Q: What does r2SCAN give for InAl₃N₄ [#156] (uniaxial [0001] strain of +3%, laterally clamped)?
A: The E_strain is 11.74 meV per atom and the uniaxial tensile stress (negative in compression) is 10.91 GPa.

Q: What does PBEsol give for Yb₆NbO₁₂ [#148] (remark: doubtful: two programs disagree under PBEsol)?
A: The near-Fermi-level density of states (DOS, window half-width ≈ 0.4 eV) is 3.267 states/eV per atom.

Q: What does r2SCAN+rVV10 give for ScYN2 [Pmmn]?
A: The reciprocal of the direction-averaged inverse hole effective mass is 0.366 m0.

Q: What does r2SCAN give for Mg₃NCl₂I [#6]?
A: The lattice parameter a is 6.510 Å, the cell length b is 3.761 Å, the unit-cell edge length c is 6.748 Å, the density is 2.864 g/cm3, the average nearest-neighbor distance ⟨dNN⟩ is 2.231 Å and the lattice angle β of the conventional cell is 92.11 deg.

Q: What does PBEsol give for CaAl2P2 [R-3m] (remark: without LO-TO splitting)?
A: The highest-frequency Γ mode without LO–TO splitting is 442 cm-1.

Q: What does PBEsol give for Sr₂PdH₄ [#139]?
A: The reciprocal of the direction-averaged inverse hole effective mass is 1.028 m0, the Voigt–Reuss–Hill shear modulus is 23.04 GPa, the modulus of elasticity (Hill average) is 58.49 GPa, the elastic stiffness coefficient c11 is 85.06 GPa and the elastic stiffness coefficient c12 is 18.26 GPa.

Q: What does r2SCAN give for Cu₂HfP₂ [#164]?
A: The mean atomic volume is 15 Å3/atom.

Task: estimate the r2SCAN result for PtAgCuAl [#131].
Answer: near-Fermi-level density of states (DOS, window half-width ≈ 0.2 eV) 0.391 states/eV per atom